[r2SCAN] K2Cu2Te5 [#63]: total magnetic moment per atom = 0.00 μ_B/atom
[r2SCAN] Re3Fe [Pm-3m]: total magnetic moment per atom = 0.42 μ_B/atom
[rev-vdW-DF2] A7 Sb: total magnetic moment per atom = 0.00 μ_B/atom
[r2SCAN] NaMn3V4O12 [#204]: total magnetic moment per atom = 0.90 μ_B/atom
[r2SCAN] HoTa2N4 [#63] (remark: 4f moments left out): total magnetic moment per atom = 0.00 μ_B/atom
[r2SCAN] NaCa7 [#225]: total magnetic moment per atom = 0.00 μ_B/atom
[r2SCAN] Zn2Sn2As3P [#5]: total magnetic moment per atom = 0.00 μ_B/atom
[r2SCAN] NaBaBO3 [#12]: total magnetic moment per atom = 0.00 μ_B/atom